Calculated properties

According to PBEsol ΔSCF on r2SCAN+rVV10 geometries, a surface Hf atom (bonded to 5 O, and to 2 O of the adsorbate; 0.8 Å below the adsorbate-free surface's top heavy atom) beside reacted Si(OEt)4 (split into C6H15O3Si (on Hf and O) and C2H5O (on Hf)) on pristine monoclinic HfO2(001) (at a coverage of 0.95/nm²) (remark: its lab check passed, but had no case like this; the surface is metastable, as it has a lower form; other products may be lower; less sure for a transition metal in a compound) has a core-level Hf 4f7/2 binding-energy shift (relative to the substrate's own line) of 0.19 eV.
At the r2SCAN molecular dynamics level, the recoil ejection of SiF2(NH2)(NH3) from the surface of a-Si3N4 with NH2 and NH (reconstructed) + 6.9 HF nm⁻² (kick along the outward normal to the group fragment of 1 Si, 2 F, 2 N and 5 H as a whole, which has 1 Si-N bond to the surface and whose Si lies 1.24 Å below the highest atom, 1.16 nm² cell at 0 K, one trajectory after a recoil of 7.98 eV) (remark: may be off, as the trajectory didn't conserve energy well; a learned potential made the glass) shows an angle of its flight from the normal (as the SiF2(NH2)2(NH3) comes clear) of 47 degrees, a kinetic energy of its lateral motion (as the SiF2(NH2)2(NH3) comes clear) of 0.22 eV, a kinetic energy of its rotation and vibration (as the SiF2(NH2)2(NH3) comes clear) of 1.85 eV, a kinetic energy of the slab (as the SiF2(NH2)2(NH3) comes clear) of 2.32 eV and a largest displacement in the slab (as the SiF2(NH2)2(NH3) comes clear) of 2.81 Å.
According to optB88-vdW on rev-vdW-DF2 geometries, an ordered monolayer of C6H6O (R-OH → RO* + ½ H2, R = phenyl) on bare W(110) (3.54 molecules per nm², 1 per cell) (remark: not checked against measurements) has a reaction energy per molecule (from the uncoated surface and the gas, negative if favourable) of -1.79 eV.
At the PBEsol on r2SCAN geometries level, Pt diffusion via vacancies in Al3Nb (#139) (replacing aluminum, with an aluminum-site vacancy as its partner) (remark: not checked against measurements) shows a solute-vacancy binding energy (positive if they attract) of -0.21 eV.
At the ωB97M-V/SMD//B3LYP-D4 level, Si–N bond cleavage in Si(CH3)2(NH2)-NHSiH3 (SiCN cluster model) by two HF molecules in aqueous solution (associative reaction path, 1 M etchant as a preformed complex, 3 added explicit waters) (remark: this method missed its lab check) shows a Gibbs energy of the reactant complex relative to the separated reactants (25 °C) of -22.8 kJ/mol, a Gibbs energy of the first transition state relative to the separated reactants (Si-F forms and H transfer, 25 °C) of 10.6 kJ/mol, a Gibbs energy of the first intermediate relative to the separated reactants (adduct, 25 °C) of -31.8 kJ/mol, a Gibbs energy of the second transition state relative to the separated reactants (2 H transfers, 25 °C) of -10.1 kJ/mol, a Gibbs energy of the second intermediate relative to the separated reactants (adduct, 25 °C) of -40.1 kJ/mol and a Gibbs energy of the third transition state relative to the separated reactants (Si-N breaks, 25 °C) of -16.5 kJ/mol.
At the transition-state theory on RPBE//r2SCAN+rVV10 level, the reaction O-H* + GaMe2Cl → O-GaMeCl* + CH4 (first ligand exchange) on hydroxyl-terminated β-Ga2O3(010), 5.8 terminal OH and 5.8 bridging OH per nm² (1.37 nm² supercell) (remark: r2SCAN+rVV10 missed its lab check on barriers; a lower path may exist) shows a log10 of the rate constant of crossing the barrier in s⁻¹ (from the adsorbed state, 400 °C) of 2.5.
According to RPBE//r2SCAN+rVV10, the reaction 1/2 N2(g) → N(surface) on Rh(111) surface carrying 4.0 adsorbed nitrogen atoms per nm², with no termination before adsorption (0.75 nm² supercell) (remark: r2SCAN+rVV10 missed its lab check; its electronic state is in doubt; r2SCAN+rVV10's magnetism here may be an artefact) has a mean reaction energy (from zero up to this coverage) of 0.06 eV and a mean reaction energy (from 1.3 per nm² up to this coverage) of 0.10 eV.
According to r2SCAN+rVV10, the etch step F2(g) → F (on a further I) + F (on a further I), with none of the surface's bonds parted, and I-I formed (the first reaction of F2 near the Si-Si dimer bond of (*Si)2(*SiI)SiI) on I-Si(100) surface (2×1, 1 I on each dimer atom) (cell area 1.18 nm²) (remark: includes the strain of a crowded layer) has a zero-point correction to the reaction energy (from the separated reactants to the product) of 0.01 eV.
At the GGA-PBEsol level, a Bi adatom on bare InP(110) (no reaction with the surface) (remark: the same calculation in r2SCAN+rVV10 missed its lab check) shows a binding energy against the free atom (positive if bound) of 2.14 eV.
At the LAK with a full core hole on r2SCAN geometries level, an O atom (neighbours Ga at 1.86 Å (which has 4 O), Ga at 1.88 Å (4 O), Zn at 1.95 Å (4 O); 2.94 Å from the defect) at an O vacancy (charge +2; the missing O was bonded to 2 Ga and 1 Zn; nearest metals Ga at 2.3 Å, Ga at 2.5 Å, Ga at 2.6 Å, Zn at 3.1 Å and Ga at 3.4 Å) in amorphous oxide of Ga and Zn in the atomic ratio 2:1 (remark: such values missed their lab check; a learned potential made the glass) shows a shift of the onset of the O K-edge absorption (relative to the same atom without the defect) of 0.01 eV and a shift of the centroid of the O K-edge absorption (relative to the same atom without the defect) of 0.20 eV.
According to binary-encounter-Bethe (BEB) theory on G0W0 levels//ωB97X-D3(BJ), gaseous GeMeCl2 (name: dichloro(methyl)germanium) (remark: not checked against measurements) has a total electron-impact ionization cross section at 10 eV of 0.104 Å², a total electron-impact ionization cross section at 12 eV of 0.418 Å², a total electron-impact ionization cross section at 15 eV of 2.17 Å², a total electron-impact ionization cross section at 20 eV of 5.55 Å², a total electron-impact ionization cross section at 30 eV of 9.97 Å² and a total electron-impact ionization cross section at 50 eV of 13.2 Å².
According to rev-vdW-DF2 on r2SCAN+rVV10 geometries, one F atom on free-standing monolayer h-BN with a Stone-Wales defect (the relaxed defect's two sides differ, and one is called the upper, at the transition state for passing through) (remark: bonds of the sheet break open; the atom heals the defect) has a net spin moment of 1 μB.